1. Zn$_{2}$SbBr (R3m): PBE+D3(BJ) density 4.818 g/cm³, mean distance to the nearest neighbour 2.600 Å, lattice constant a 4.402 Å, mean distance from the Sb site to its 4 nearest neighbours 2.552 Å
2. ScVC$_{2}$ (R-3m), -1.2% biaxial strain in the (10-10) plane: PBE volume 10.3 Å³ per atom
3. Lu2ScAlO6 (I4/m): PBE+rVV10L (remark: doubtful: it includes the strain energy of another functional's geometry) energy of formation -3.31 eV per atom
4. Ni$_{2}$VSb (Fm-3m), on the lattice of Ni2MnSb: WC density of states within about 0.2 eV of the Fermi level 1.080 states/eV per atom, mean Fermi velocity 2.022 10⁵ m/s, spin polarisation near the Fermi level 58.85 %, largest spin moment on one atom 1.451 μB
5. WMoSe4, sheet, +2.4% biaxial strain in its plane: LAK ionization potential 5.47 eV
6. MoAg (Pmma): EAM (force field) (remark: without LO-TO splitting) top optical phonon 187 cm⁻¹
7. ZrPtSe$_{4}$ (P2/c), +0.5% biaxial strain in the (100) plane: PBE+D3(BJ) (remark: without LO-TO splitting) top optical phonon 256 cm⁻¹
8. PtPI, two-dimensional crystal, +4% biaxial strain in its plane: PBE calculated band gap 0.39 eV
9. MgZnO2 (P3m1), +1.6% biaxial strain in the (0001) plane: PET-OMat-S+D3(BJ) (machine-learned potential) (remark: without LO-TO splitting) top optical phonon 522 cm⁻¹
10. ordered Sn$_{0.125}$Ge$_{0.875}$ (Pmm2): LDA volume 23.2 Å³ per atom
11. Ge2SeS (P4/mmm): PBE elastic constant C44 33.64 GPa, Poisson's ratio (Hill average) 0.191, longitudinal speed of sound in a polycrystal 5.023 km/s, transverse speed of sound in a polycrystal 3.106 km/s, elastic Debye temperature 366.3 K
12. MgCdZnTe$_{3}$ (P3m1), +1% biaxial strain in the (0001) plane: PBEsol (remark: doubtful) mean electronic relative permittivity 8.021, long-wavelength refractive index (mean over directions) 2.832